Simulation summary

At the DD-RSH-CAM level, an interstitial Pd atom in corundum-type Ga₂O₃ (remark: a lower state may be missing; this method missed its lab check on levels) shows an emission bandwidth at 300 K for electron capture by a center of charge +3 of 0.85 eV.